According to rev-vdW-DF2 on r2SCAN+rVV10 geometries, one Xe atom on free-standing graphene with a six-atom hole (one ring) (remark: r2SCAN+rVV10 missed its lab check on the few such cases measured) has an energy of the physisorbed state relative to the separated adsorbate and surface of -0.168 eV.
At the RPBE on rescaled rev-vdW-DF2 geometries level, atomic Si on the Al-terminated γ-TiAl(110) surface (indices of the four-atom cell, 1.5 Si atoms/nm², most stable site) (remark: the same calculation in rev-vdW-DF2 missed its lab check on pure metals; metastable, as a structure with a displaced host atom lies lower) shows an E$_{ads}$(Si) referenced to Si(s), negative if exothermic of 0.05 eV.
At the HSE06-D3(BJ)//r2SCAN+rVV10 level, the reaction AlCH3(g) → AlCH3* (adsorption of a growth species) on clean InN(000$\bar{1}$)-(2×2) with In adatoms (1.30 nm² cell) (remark: not checked against measurements; a bond of the slab itself opens) shows a reaction energy for adsorption (negative if exothermic) of -6.18 eV.
According to rev-vdW-DF2, atomic B on the Ni-terminated δ-Ni2Si(100) surface (axes b < a < c, 1.9 B atoms/nm², most stable site) (remark: this method missed its lab check on pure metals; the clean slab may be magnetic) has a binding energy of B to the surface with respect to gaseous BH$_3$ minus 3/2 H$_2$ (negative when exothermic) of -0.52 eV.
According to rev-vdW-DF2//r2SCAN+rVV10, the reaction GaCl(g) → GaCl* (adsorption of a growth species) on bare GaAs(001)c(4×4)α slab (1.28 nm² cell) (remark: not checked against measurements; a bond of the slab itself opens) has a reaction energy for adsorption (negative if exothermic) of -1.07 eV.
According to r2SCAN+rVV10 on rescaled rev-vdW-DF2 geometries, atomic Si on the Al-terminated NiAl(100) surface (1.5 Si atoms/nm², most stable site) (remark: the same calculation in rev-vdW-DF2 missed its lab check on pure metals; the clean slab may be magnetic) has an E$_{ads}$(Si) referenced to Si(s), negative if exothermic of -0.91 eV.
At the r2SCAN+rVV10 on rescaled rev-vdW-DF2 geometries level, the P adatom on Ti(0001) (1.9 P atoms/nm², most stable site) (remark: the same calculation in rev-vdW-DF2 missed its lab check on pure metals; magnetic, but relaxed without spin) shows a binding energy of P to the surface with respect to gaseous PH$_3$ minus 3/2 H$_2$ (negative when exothermic) of -2.52 eV.
At the HSE06-D3(BJ) on r2SCAN+rVV10 geometries level, one He atom on a free-standing trigonal-prismatic (1H) MoSe$_2$ monolayer with one upper-plane Se atom exchanged for O (remark: r2SCAN+rVV10 missed its lab check on the few such cases measured) shows an E$_{ads}$ in the upper-side physisorption well (negative = bound) of -0.034 eV.
According to r2SCAN+rVV10 on rescaled rev-vdW-DF2 geometries, N_ad on CoSi(100) (mixed Co/Si termination) (1.3 N atoms/nm², most stable site) (remark: the same calculation in rev-vdW-DF2 missed its lab check on pure metals; the slab may have a lower magnetic state; the clean slab may be magnetic) has a binding energy of N to the surface with respect to gaseous NH$_3$ minus 3/2 H$_2$ (negative when exothermic) of 0.84 eV.
At the RPBE//r2SCAN+rVV10 level, the reaction GaCl(g) → GaCl* (adsorption of a growth species) on clean cation-polar (A) InP(111)-2×2 surface (1.80 nm² cell) (remark: not checked against measurements) shows a reaction energy for adsorption (negative if exothermic) of -0.70 eV.